Computed values

* trigonal tin germanide SnGe (P3m1, trigonal): PBEsol lattice constant a 4.316 Å, lattice constant c 10.67 Å, density 5.538 g/cm³, mean distance to the nearest neighbour 2.594 Å, shortest distance between two atoms other than H 2.471 Å
* Sn2S3Se (Imm2): PBE lattice constant a 7.504 Å, lattice constant b 7.618 Å, lattice constant c 10.65 Å
* rhombohedral barium strontium titanium oxide BaSrTi2O6 (R3m, rhombohedral), Bi-on-Ti substitution (site 2 of 2), 12.5% Bi: PBEsol lattice constant a 5.662 Å, lattice constant c 13.93 Å, mean distance from the doped site to its 6 nearest neighbours 2.165 Å, change in volume per atom 4.417 %
* monoclinic Pt-Au-Ag compound Pt2AuAg (C2/m, monoclinic): PBEsol lattice constant a 9.518 Å, lattice constant b 2.787 Å, lattice constant c 4.821 Å, density 18.31 g/cm³, mean distance to the nearest neighbour 2.783 Å, β of the conventional cell 99.76 °